{"formula": "rhombohedral ZrCdO3", "sg": "R-3", "case": "same cell size and shape as NiZrO3", "xc": "HSE06", "computed min. direct gap [eV]": 5.703}
{"formula": "hexagonal TaMo2TiSe8", "sg": "P-6m2", "xc": "HSE06", "computed band gap E_g [eV]": 0.00}
{"formula": "orthorhombic PbAu3La4", "sg": "Pmm2", "xc": "HSE06", "remark": "without LO-TO splitting", "highest-frequency Γ mode without LO–TO splitting [cm⁻¹]": 134}
{"formula": "hexagonal ZrBaAs2", "sg": "P63/mmc", "xc": "PBEsol", "enthalpy of formation [eV/atom]": -1.12}
{"formula": "monoclinic Ru3NiW", "sg": "Cm", "xc": "PBEsol", "average volume per atom [Å³ per atom]": 13.3}
{"formula": "tetragonal Al2AgLiSe4", "sg": "I-4", "xc": "HSE06", "enthalpy of formation [eV/atom]": -1.01}
{"formula": "monoclinic Mg3Y2Si2", "sg": "C2/m", "xc": "PET-OMat-S (machine-learned potential)", "lowest optical-branch frequency at the BZ center (negative for an imaginary mode) [cm⁻¹]": 113.9}
{"formula": "Mo2SnS6", "sg": "P-3m1", "xc": "LDA", "density of states N(E) averaged over approximately E_F ± 0.2 eV [states/eV per atom]": 0.283}
{"formula": "Hf5TaVC3", "sg": "P3m1", "case": "at 3 GPa", "xc": "r2SCAN", "volume strain ε_V [%]": -2.081}
{"formula": "trigonal ZnHgCdS3", "sg": "P3m1", "xc": "LDA", "lowest optical-branch frequency at the BZ center (negative for an imaginary mode) [cm⁻¹]": 20.04}
{"formula": "rhombohedral CuAg", "sg": "R-3m", "xc": "r2SCAN", "average volume per atom [Å³ per atom]": 14.6}
{"formula": "RuAl2", "sg": "Fddd", "xc": "vdW-DF2", "average volume per atom [Å³ per atom]": 14.7}